DFT results

SnCu2Se2S(0 0 1) slab (space group Cc, no. 9) | r2SCAN | surface energy: 0.3 J/m2
Ag2MgGeSe4 (space group I-4) | r2SCAN | density: 5.05 g/cm³ | energy above competing phases: 11 meV/atom | cohesive energy: 3.23 eV/atom